| Formula | Symmetry | Method | Remark | Formation energy [eV/atom] |
|---|---|---|---|---|
| BaCaAgBi | F-43m | MACE-MPA-0 (machine-learned potential) | - | -0.60 |
| Sr3Ca5N4Se | Cm | r2SCAN | - | -1.00 |
| Mg2SnGe2O8 | C2/m | PBEsol | - | -2.04 |
| Mg2GeO4 | P-3m1 | PBEsol | - | -2.39 |
| FePTe | P21/c | LDA | doubtful: it includes the strain energy of another functional's geometry | -0.55 |
| Hf2TiSeS5 | Cm | rVV10 | - | -1.53 |
| SrRhGa | P4/nmm | r2SCAN+SOC | - | -0.70 |
| Mo6IrPt | P4/mmm | PET-MAD-S 1.6 (machine-learned potential) | - | 0.00 |